LDA on r2SCAN+rVV10 geometries run on substrate-free HfO2 film 6 cation layers thick, cut parallel to the (-111) plane of the monoclinic P21/c crystal, with 2 H2O taken up on each face, doped with 1 Si for Hf per 44 Å² cell, dopants in the second cation layer (remark: the same calculation in r2SCAN+rVV10 missed its lab check) finished: segregation energy from the film's middle (negative if favorable) = -0.142 eV per Si
RPBE on rescaled rev-vdW-DF2 geometries run on in-diffusion of B at Mo/Si-terminated tetragonal MoSi2(110), 1.9 B atoms/nm², from the lowest-energy site within 2.15 Å below the surface to the lowest-energy site at a depth of 2.15–4.3 Å (remark: not checked against measurements; metastable, as a structure with a displaced host atom lies lower; the saddle leads to a state with a displaced host atom) finished: overall barrier (without zero-point energy) = 1.86 eV
r²SCAN run on amorphous Ga-Zn oxide (Ga:Zn = 1:1), H atom (neighbours Zn at 1.65 Å (which has 3 O), Zn at 1.70 Å (3 O); nearest O at 2.54 and 2.60 Å) at an O vacancy with one H 2.8 Å away (charge -1; as H on metal; the missing O was bonded to 2 Ga and 1 Zn; the metals nearest to the vacant site are Ga at 1.5 Å, Zn at 1.9 Å, Ga at 2.1 Å, Zn at 3.3 Å and Ga at 3.4 Å) (remark: such values missed their lab check, which had only other elements; a learned potential made the glass; metals trap two of the electrons) finished: quadrupole coupling C_Q of ²H = 0.066 MHz, field-gradient asymmetry η = 0.30
LAK on r2SCAN geometries run on amorphous In-Ga-Zn-O (In:Ga:Zn = 1:4:1), O atom (bonded to 2 Ga and 1 Zn; 3.55 Å from the defect) at interstitial H (charge +1; as a hydroxyl; nearest metals Ga at 2.3 Å, Zn at 2.3 Å, Ga at 2.4 Å, Ga at 2.5 Å and In at 2.8 Å) (remark: such values missed their lab check; a learned potential made the glass; the sign means little, as η is near 1) finished: quadrupole coupling C_Q of ¹⁷O = 5.31 MHz
r2SCAN on HSE06 geometries run on hexagonal gallium nitride, pair made of a boron-on-gallium substitution and fluorine at an interstitial site (B_{Ga}–F_{i}), charge 0, spin 1/2, about Cs symmetry, nucleus: Ga with 4 N at 1.90 to 1.94 Å, 1.9 Å from the atom with the most spin, mean of 2 alike finished: quadrupole coupling eQVzz/h of ⁶⁹Ga = -21.3 MHz, net spin on the atom (in its Voronoi cell) = -0.006 electrons
HSE06 run on twofold-coordinated N with a dangling bond (bonded to two Si) near Si3N4/Al0.25Ga0.75N interfaces on polar Al0.25Ga0.75N faces, 1.8 Å into the amorphous Si3N4 from interface 2, the N face, (000-1), of Al0.25Ga0.75N against Si3N4, total charge 0, reaction: N• + H2 → N-H + H (remark: one path at one site in one model; the dangling bond's spin starts on another atom; not checked against measurements) finished: reaction energy from separated reactants to separated products = -0.22 eV
rev-vdW-DF2 run on the reaction SiCl2OCH3* → CH3O* + SiCl2* on Si-terminated HfSi(210) (axes b < c < a) finished: O-Si distance in the transition state (breaking bond) = 2.66 Å, magnitude of the transition state's imaginary frequency (rigid slab) = 137 cm-1, net Bader charge on the adsorbate in the transition state = -0.95 e, zero-point correction to the forward barrier = -0.04 eV
HSE06 run on c-silicon, pair made of a substitutional carbon dopant and a substitutional sulfur dopant (C_{Si}–S_{Si}), minimum-energy configuration at every charge state finished: relaxation volume (charge 0) = -18.7 Å³, slope of the formation energy with tensile biaxial strain in the (001) plane (charge 0) = 144 meV/%, slope of the formation energy with tensile strain under uniaxial stress along [110] (charge 0, minimum over orientations) = -13 meV/%, slope of the formation energy with tensile strain under uniaxial stress along [110] (charge 0, maximum over orientations) = 147 meV/%